Calculated properties

Task: estimate the PBEsol result for Ni at the Σ5 (310)[001] symmetric tilt grain boundary in fcc Rh (1.09 solute atoms per nm²) (remark: the same calculation in r2SCAN missed its lab check).
Answer: segregation energy from its most stable site in bulk Rh (negative if bound) (most stable site) -0.22 eV